Calculated properties

Zr on Hf's site next to interstitial N in monoclinic HfO2 (P21/c) (charge +2, spin 1/2, about C1 symmetry, nucleus: O with 3 Hf at 2.08 to 2.26 Å and 1 Zr at 2.20 Å, 2.42 Å from the atom with the most spin) was studied in r²SCAN on HSE06 geometries (remark: in a test radical the isotropic part was over 25% off the all-electron value), where its a_iso(¹⁷O) equals -13.5 MHz and its anisotropic ¹⁷O hyperfine coupling constant b (A∥ = a + 2b) equals -3.83 MHz.